compound; case; functional; Wiberg bond order between the central Si and the leaving C; partial charge on the central Si from IAO population analysis [e]; IAO charge on the leaving C [e]
first transition state in the aqueous cleavage of the Si-C bond of SiH-CH2 at a corner of the cage Si4(CH2)6, whose other corners bear H (a cluster model of SiC) by acid hydrolysis with H3O⁺; "3 further explicit waters, etchant at 1 mol/L, dissociative path; at this point: 3 H transfers"; ωB97M-V/SMD//B3LYP-D4; 0.59; 1.26; -1.08